PBEsol+SOC predicts that tetragonal NiCo5MoTa (space group No. 123) has an electronic density of states near the Fermi level (within about 0.2 eV) of 0.807 states/eV per atom, a maximum local spin moment of 0.305 μ_B and a largest absolute orbital contribution to an atom's magnetic moment of 0.010 μ_B.
HSE06 predicts that hexagonal NbZrP2 (space group No. 187) (at 5 gigapascals) has an electronic density of states near the Fermi level (within about 0.2 eV) of 0.493 states/eV per atom and a Fermi velocity averaged over the Fermi surface of 4.483 10⁵ m/s.
PBEsol gives orthorhombic Al3Ti5 (space group No. 65) an electronic density of states near the Fermi level (within about 0.2 eV) of 0.862 states/eV per atom, a G_H of 67.48 GPa, an E_VRH of 169.9 GPa, a Poisson's ratio (Voigt–Reuss–Hill average) of 0.259, a longitudinal sound velocity v_l (polycrystalline) of 7.059 km/s and a polycrystalline shear wave velocity of 4.026 km/s.
rev-vdW-DF2 predicts that hexagonal SbSe2 (space group No. 194) has an electronic density of states near the Fermi level (within about 0.2 eV) of 0.613 states/eV per atom and an energy relative to the C2/m phase of 212.7 meV atom⁻¹.
SOGGA predicts that Cd8Pb (space group I4/mmm) (remark: doubtful) has an electronic density of states near the Fermi level (within about 0.2 eV) of 0.298 states/eV per atom.
r2SCAN gives hexagonal Hf2CS (space group No. 194) (fixed Hf2CSe cell) an electronic density of states near the Fermi level (within about 0.2 eV) of 0.178 states/eV per atom, a G_H of 110.0 GPa, an E_VRH of 260.1 GPa, a stiffness matrix element C11 of 281.5 GPa, a stiffness matrix element C12 of 56.03 GPa and a stiffness matrix element C13 of 65.91 GPa.
PBEsol gives orthorhombic Au2Mo (space group No. 71) an electronic density of states near the Fermi level (within about 0.2 eV) of 1.214 states/eV per atom, a Fermi velocity averaged over the Fermi surface of 2.792 10⁵ m/s, a G_H of 54.45 GPa, an E_VRH of 150.8 GPa, a Poisson's ratio (Voigt–Reuss–Hill average) of 0.385 and a longitudinal sound velocity v_l (polycrystalline) of 4.176 km/s.
HSE06 predicts that Sr2Fe2BiPN (space group Cm) has an electronic density of states near the Fermi level (within about 0.2 eV) of 0.152 states/eV per atom, a spin polarization near the Fermi level of 36.06 % and a maximum local spin moment of 2.920 μ_B.
HSE06 gives rhombohedral Sn2Te3 (space group No. 166) ((0001) in-plane biaxial strain of +3%) an electronic density of states near the Fermi level (within about 0.2 eV) of 0.310 states/eV per atom.
PBEsol gives rocksalt gallium antimonide an electronic density of states near the Fermi level (within about 0.2 eV) of 0.552 states/eV per atom, a Fermi velocity averaged over the Fermi surface of 11.70 10⁵ m/s, a G_H of 20.98 GPa, an E_VRH of 56.86 GPa, a stiffness matrix element C11 of 139.9 GPa and a stiffness matrix element C12 of 28.15 GPa. As measured, GaSb (phase not stated) has a shear modulus of 34.2 GPa (isotropic average). As measured, GaSb (zincblende, F-43m) has a Young's modulus of 88 GPa (isotropic polycrystal average).
r2SCAN predicts that trigonal Ga2B2NP3 (space group No. 156) has an electronic density of states near the Fermi level (within about 0.2 eV) of 0.089 states/eV per atom.
LDA (VWN) gives orthorhombic ordered Al0.5Ga0.5B2 (space group No. 71) an electronic density of states near the Fermi level (within about 0.2 eV) of 0.135 states/eV per atom.
r2SCAN+SOC predicts that trigonal GaIn6Sr2 (space group No. 164) (remark: doubtful) has an electronic density of states near the Fermi level (within about 0.2 eV) of 0.370 states/eV per atom.
rev-vdW-DF2 predicts that 1T-Nb2CS2 (space group P-3m1) has an electronic density of states near the Fermi level (within about 0.2 eV) of 0.289 states/eV per atom.
r2SCAN gives orthorhombic Rh3Zr2Hf (space group No. 71) ((001) in-plane biaxial strain of -1.5%) an electronic density of states near the Fermi level (within about 0.2 eV) of 0.364 states/eV per atom, a strain-induced change in total energy of 7.858 meV atom⁻¹ and a half-trace of the in-plane stress tensor (compression negative) of -4.779 GPa.
BLYP gives hexagonal Al3NiCoIrZr3 (space group No. 174) (+3.6% equibiaxial strain in (0001), other strain components zero) an electronic density of states near the Fermi level (within about 0.2 eV) of 0.551 states/eV per atom.